First-principles data

According to PBEsol, monoclinic ordered Mg$_{0.75}$Cd$_{0.25}$O [C2/m, #12] has a transverse speed of sound in a polycrystal of 4.248 km/s and an elastic Debye temperature of 644.8 K.
At the PBEsol level, Cu₂InMnSe₄ [I4̄2m] shows a transverse speed of sound in a polycrystal of 1.649 km/s and an elastic Debye temperature of 196.8 K.
At the PBEsol level, rhombohedral ordered In$_{0.2}$Ga$_{0.4}$Al$_{0.4}$P [R3m, #160] shows a transverse speed of sound in a polycrystal of 3.510 km/s and an elastic Debye temperature of 419.6 K.
At the HSE06 level, Pd9Al2Sn [P-3m1] shows a transverse speed of sound in a polycrystal of 2.020 km/s and an elastic Debye temperature of 275.2 K.
According to PBEsol, rhombohedral ordered Ga$_{0.2}$Al$_{0.8}$P [R3m, #160] has a transverse speed of sound in a polycrystal of 4.166 km/s and an elastic Debye temperature of 505.1 K.
At the MACE-MPA-0 (machine-learned potential) level, triclinic Zr$_{5}$Sn$_{3}$O$_{16}$ [P1, #1] shows a transverse speed of sound in a polycrystal of 3.692 km/s and an elastic Debye temperature of 542.5 K.
According to PBEsol, monoclinic Zn$_{3}$SbI$_{3}$ [Pm, #6] has a transverse speed of sound in a polycrystal of 1.483 km/s and an elastic Debye temperature of 152.9 K.
According to PBEsol, monoclinic Li$_{3}$ClIBr [Cc, #9] has a transverse speed of sound in a polycrystal of 1.479 km/s and an elastic Debye temperature of 169.2 K.
According to PET-MAD-S 1.6 (machine-learned potential), monoclinic Y$_{3}$HfZr$_{2}$P$_{6}$ [C2/m, #12] has a transverse speed of sound in a polycrystal of 3.325 km/s and an elastic Debye temperature of 402.3 K.
At the r2SCAN level, monoclinic ordered ZnSnSe$_{1.5}$Te$_{0.5}$ [Cm, #8] shows a transverse speed of sound in a polycrystal of 1.367 km/s and an elastic Debye temperature of 145.9 K.
At the PBEsol level, cubic ordered Mg$_{2}$Sn$_{0.75}$Ge$_{0.25}$ [Pm$\bar{3}$m, #221] shows a transverse speed of sound in a polycrystal of 2.872 km/s and an elastic Debye temperature of 326.5 K.
According to PET-MAD-S 1.6 (machine-learned potential), Mo6B2Ge [P312] has a transverse speed of sound in a polycrystal of 3.042 km/s and an elastic Debye temperature of 416.3 K.
According to PBEsol, orthorhombic dipotassium monoxide [Pnma, #62] has a transverse speed of sound in a polycrystal of 2.202 km/s and an elastic Debye temperature of 270.4 K.
According to PBEsol, tetragonal Cu$_{2}$FeCl$_{4}$ [I$\bar{4}$2m, #121] has a transverse speed of sound in a polycrystal of 1.647 km/s and an elastic Debye temperature of 199.4 K.
According to HSE06, InAlBP3 [P3m1] has a transverse speed of sound in a polycrystal of 3.740 km/s and an elastic Debye temperature of 463.8 K.
At the r2SCAN level, orthorhombic Ga$_{3}$NPAs [Imm2, #44] shows a transverse speed of sound in a polycrystal of 3.467 km/s and an elastic Debye temperature of 439.9 K.